r²SCAN+rVV10 predicts that glassy As34S43Se23 (remark: a learned potential made the glass) has a density of 3.511 g/cm3, a tensile modulus of 15.6 GPa, a mean coordination of 2.34, an average bond length of 2.313 Å and a formation energy of -0.0373 eV atom⁻¹.
r²SCAN+rVV10 gives amorphous Ge27As12Te61 (remark: a learned potential made the glass) a density of 5.375 g/cm3, a tensile modulus of 23.2 GPa, a mean coordination of 2.70, an average bond length of 2.652 Å and a formation energy of 0.0666 eV atom⁻¹.
r²SCAN+rVV10 predicts that amorphous Al63Hf30Ti7 oxide (remark: a learned potential made the glass) has a density of 5.440 g/cm3, a tensile modulus of 157 GPa, a mean cationic coordination number ⟨CN⟩ of 5.20, an average bond length of 1.927 Å and a formation energy of -3.38 eV atom⁻¹.
r²SCAN+rVV10 predicts that amorphous Si56Ca32Ba12 oxynitride with 46% N (remark: a learned potential made the glass) has a density of 3.365 g/cm3, a tensile modulus of 96.7 GPa, a mean cationic coordination number ⟨CN⟩ of 5.04, an average bond length of 2.187 Å and a formation energy of -2.27 eV atom⁻¹.
r²SCAN+rVV10 gives glassy Hf0.53Al0.47OxNy (N/(N+O) = 0.2) (remark: a learned potential made the glass) a density of 7.208 g/cm3, a tensile modulus of 163 GPa, a mean cationic coordination number ⟨CN⟩ of 5.35, an average bond length of 2.006 Å and a formation energy of -3.07 eV atom⁻¹.
r²SCAN+rVV10 gives glassy Al0.76Lu0.16Zr0.08O1.54 (remark: a learned potential made the glass) a density of 4.534 g/cm3, a tensile modulus of 144 GPa, a mean cationic coordination number ⟨CN⟩ of 4.91, an average bond length of 1.925 Å and a formation energy of -3.34 eV atom⁻¹.
DFT-r2SCAN predicts that amorphous Co78B14W8 (remark: a learned potential made the glass) has a density of 9.809 g/cm3, a mean coordination of 12.2, an average bond length of 2.460 Å and a formation energy of 0.105 eV atom⁻¹.
r²SCAN+rVV10 gives amorphous Ge15Se38Te37S10 (remark: a learned potential made the glass) a density of 4.728 g/cm3, a tensile modulus of 16.9 GPa, a mean coordination of 2.36, an average bond length of 2.499 Å and a formation energy of -0.0466 eV atom⁻¹.
r²SCAN+rVV10 predicts that glassy Ge0.59Zr0.22Hf0.19O2 (remark: a learned potential made the glass) has a density of 5.524 g/cm3, a tensile modulus of 96.3 GPa, a mean cationic coordination number ⟨CN⟩ of 5.18, an average bond length of 1.953 Å and a formation energy of -2.52 eV atom⁻¹.
r²SCAN+rVV10 predicts that amorphous In55Zn24Sn21 oxide (remark: a learned potential made the glass) has a density of 6.634 g/cm3, a tensile modulus of 109 GPa, a mean cationic coordination number ⟨CN⟩ of 5.34, an average bond length of 2.108 Å and a formation energy of -1.73 eV atom⁻¹.
a learned potential gives glassy Ge24Te76 a density of 5.338 g/cm3, an atom density of 28.10 atoms/nm³ and a mean coordination number ⟨r⟩ of 2.637.
r²SCAN+rVV10 predicts that glassy As19Ga13In9Se59 (remark: a learned potential made the glass) has a density of 4.707 g/cm3, a tensile modulus of 21.7 GPa, a mean coordination of 2.94, an average bond length of 2.496 Å and a formation energy of -0.336 eV atom⁻¹.
r²SCAN+rVV10 predicts that amorphous Zr66Al34 oxynitride with 22% N (remark: a learned potential made the glass) has a density of 4.812 g/cm3, a tensile modulus of 139 GPa, a mean cationic coordination number ⟨CN⟩ of 5.53, an average bond length of 2.056 Å and a formation energy of -3.04 eV atom⁻¹.
r²SCAN+rVV10 gives amorphous In47Ga25Sn20Al8 oxide (remark: a learned potential made the glass) a density of 6.183 g/cm3, a tensile modulus of 115 GPa, a mean cationic coordination number ⟨CN⟩ of 5.33, an average bond length of 2.057 Å and a formation energy of -1.93 eV atom⁻¹.
r²SCAN+rVV10 gives glassy As0.5Te0.3Ge0.2 (remark: a learned potential made the glass) a density of 5.184 g/cm3, a tensile modulus of 28.9 GPa, a mean coordination of 2.92, an average bond length of 2.557 Å and a formation energy of 0.0915 eV atom⁻¹.
a learned potential predicts that glassy Si0.7La0.3O1.85 has a density of 3.531 g/cm3, an atom density of 66.66 atoms/nm³ and a mean cationic coordination number of 4.871.
r²SCAN+rVV10 predicts that glassy Ag13As39Se48 (remark: a learned potential made the glass) has a density of 5.231 g/cm3, a tensile modulus of 25.1 GPa, a mean coordination of 3.09, an average bond length of 2.541 Å and a formation energy of -0.0215 eV atom⁻¹.
a learned potential predicts that glassy Si0.52Al0.48O1.76 has a density of 2.455 g/cm3, an atom density of 73.25 atoms/nm³ and a mean cationic coordination number of 4.137.
r²SCAN+rVV10 gives glassy Nb0.6Ta0.21Ti0.19O2.405 (remark: a learned potential made the glass) a density of 4.791 g/cm3, a tensile modulus of 74.9 GPa, a mean cationic coordination number ⟨CN⟩ of 5.61, an average bond length of 1.952 Å and a formation energy of -2.95 eV atom⁻¹.
r²SCAN+rVV10 predicts that glassy Ga0.6Sn0.4O1.7 (remark: a learned potential made the glass) has a density of 5.918 g/cm3, a tensile modulus of 123 GPa, a mean cationic coordination number ⟨CN⟩ of 5.14, an average bond length of 1.975 Å and a formation energy of -1.88 eV atom⁻¹.
r²SCAN+rVV10 gives glassy Ge27Sb22Se42Te9 (remark: a learned potential made the glass) a density of 5.145 g/cm3, a tensile modulus of 26.1 GPa, a mean coordination of 2.83, an average bond length of 2.588 Å and a formation energy of -0.101 eV atom⁻¹.
r²SCAN+rVV10 gives glassy Al0.68Hf0.32OxNy (N/(N+O) = 0.23) (remark: a learned potential made the glass) a density of 5.739 g/cm3, a tensile modulus of 175 GPa, a mean cationic coordination number ⟨CN⟩ of 5.00, an average bond length of 1.944 Å and a formation energy of -2.89 eV atom⁻¹.
r²SCAN+rVV10 predicts that glassy Hf0.79Zr0.11Lu0.1O1.95 (remark: a learned potential made the glass) has a density of 9.051 g/cm3, a tensile modulus of 148 GPa, a mean cationic coordination number ⟨CN⟩ of 6.39, an average bond length of 2.121 Å and a formation energy of -3.73 eV atom⁻¹.
r²SCAN+rVV10 predicts that glassy Ge45S19Sb8Se28 (remark: a learned potential made the glass) has a density of 4.555 g/cm3, a tensile modulus of 33.2 GPa, a mean coordination of 2.99, an average bond length of 2.474 Å and a formation energy of -0.110 eV atom⁻¹.
r²SCAN+rVV10 gives amorphous As37S63 (remark: a learned potential made the glass) a density of 3.017 g/cm3, a tensile modulus of 13.5 GPa, a mean coordination of 2.37, an average bond length of 2.270 Å and a formation energy of -0.0556 eV atom⁻¹.
r²SCAN+rVV10 predicts that amorphous In79Zn15Mg6 oxide (remark: a learned potential made the glass) has a density of 6.452 g/cm3, a tensile modulus of 97.5 GPa, a mean cationic coordination number ⟨CN⟩ of 5.24, an average bond length of 2.129 Å and a formation energy of -1.78 eV atom⁻¹.
r²SCAN+rVV10 gives glassy Ge17Se59Si24 (remark: a learned potential made the glass) a density of 3.767 g/cm3, a tensile modulus of 19.0 GPa, a mean coordination of 2.79, an average bond length of 2.369 Å and a formation energy of -0.291 eV atom⁻¹.
r²SCAN+rVV10 predicts that glassy La0.31Te0.69O1.845 (remark: a learned potential made the glass) has a density of 5.627 g/cm3, a tensile modulus of 46.8 GPa, a mean cationic coordination number ⟨CN⟩ of 4.97, an average bond length of 2.216 Å and a formation energy of -1.90 eV atom⁻¹.
r²SCAN+rVV10 predicts that glassy Si0.84B0.16OxNy (N/(N+O) = 0.48) (remark: a learned potential made the glass) has a density of 2.580 g/cm3, a tensile modulus of 139 GPa, a mean cationic coordination number ⟨CN⟩ of 3.82, an average bond length of 1.656 Å and a formation energy of -1.89 eV atom⁻¹.
r²SCAN+rVV10 gives glassy Si0.7Al0.3OxNy (N/(N+O) = 0.3) (remark: a learned potential made the glass) a density of 2.748 g/cm3, a tensile modulus of 136 GPa, a mean cationic coordination number ⟨CN⟩ of 4.08, an average bond length of 1.713 Å and a formation energy of -2.37 eV atom⁻¹.
r²SCAN+rVV10 gives glassy Al0.66Si0.21Ti0.13O1.67 (remark: a learned potential made the glass) a density of 3.142 g/cm3, a tensile modulus of 134 GPa, a mean cationic coordination number ⟨CN⟩ of 4.64, an average bond length of 1.803 Å and a formation energy of -3.16 eV atom⁻¹.
r²SCAN+rVV10 predicts that glassy As28Ge34Se38 (remark: a learned potential made the glass) has a density of 4.668 g/cm3, a tensile modulus of 27.5 GPa, a mean coordination of 2.97, an average bond length of 2.450 Å and a formation energy of -0.0609 eV atom⁻¹.